Calculations on ScPt6Sb (P4/mmm) with r²SCAN yield a calculated band-gap energy of 0.0 eV.
Calculations on BiZn2O6P (Pnma) with HSE yield a calculated band-gap energy of 4.5 eV.
Calculations on ZrLi2Rb2S4 (C2/m) with HSE yield a calculated band-gap energy of 2.3 eV.
With r²SCAN, we obtain for Nb4FeNi (P4/mcc) a calculated band-gap energy of 0.0 eV.
With r2SCAN+U, we obtain for SnCo5Li4O12 (C2/m) a calculated band-gap energy of 1.8 eV.
Calculations on Cu3InTiS4 (P21/m) with HSE yield a calculated band-gap energy of 2.2 eV.
Calculations on ordered Hf0.2Ti0.8Te2 (P-3m1) with r2SCAN+rVV10 yield a calculated band-gap energy of 0.0 eV.
Calculations on Li4Cs2SbAs (Pmm2) with HSE yield a calculated band-gap energy of 1.3 eV.
With r2SCAN+rVV10, we obtain for LaGaBr (P-3m1) a calculated band-gap energy of 0.0 eV.
With HSE, we obtain for CrCu3Rb2F12 (C2/m) a calculated band-gap energy of 0.0 eV.
Calculations on ErInSnCl6 (P312) with r2SCAN+rVV10 (remark: 4f levels left out) yield a calculated band-gap energy of 3.5 eV.
Calculations on AuKRbSb (Ama2) with HSE yield a calculated band-gap energy of 1.6 eV.
Calculations on EuZnCl4 (I41/a) with r2SCAN+rVV10 yield a calculated band-gap energy of 1.2 eV.
Calculations on Pu2SmO6 (P-3m1) with HSE (remark: 4f levels left out) yield a calculated band-gap energy of 0.0 eV.
Calculations on Bi2Fe2Ga2O9 (Pbam) with HSE yield a calculated band-gap energy of 3.2 eV.
With HSE, we obtain for HfRa2Se2S2 (I4/mmm) a calculated band-gap energy of 1.5 eV.
With HSE, we obtain for CsLaCdSe3 (Cmcm) a calculated band-gap energy of 3.0 eV.
Calculations on Ba6Fe8S15 (I4/m) with HSE yield a calculated band-gap energy of 1.2 eV.
With HSE, we obtain for ReAg2Br6 (R-3) a calculated band-gap energy of 2.3 eV.
Calculations on PdIrTa2 (P4/mmm) with r²SCAN yield a calculated band-gap energy of 0.0 eV.
Calculations on V2Tm5O12 (C2/m) with HSE (remark: 4f levels left out) yield a calculated band-gap energy of 1.9 eV.
Calculations on PtNb2Se2S4 (C2/m) with HSE yield a calculated band-gap energy of 0.0 eV.
Calculations on Cr2Mo (Cmcm) with r²SCAN yield a calculated band-gap energy of 0.0 eV.
Calculations on Rb3Pm2SmO6 (C2/m) with HSE (remark: 4f levels left out) yield a calculated band-gap energy of 4.9 eV.